First-principles data

compound	space group	case	functional	result
CsNdS2	P63/mmc	at 2 GPa	DFT-PBEsol	largest atomic spin magnetic moment 2.900 μB
BaNiZnCl6	P312	-	PBEsol+SOC	largest atomic spin magnetic moment 1.446 μB; maximum magnitude of the site-projected orbital moment 0.141 μB
V₆WO₁₂	R3̄, rhombohedral	-	HSEsol	largest atomic spin magnetic moment 1.637 μB
MnBeZn₂O₄	I4̄2m, tetragonal	in the unit cell of MgBeZn₂O₄	r2SCAN+rVV10	largest atomic spin magnetic moment 4.129 μB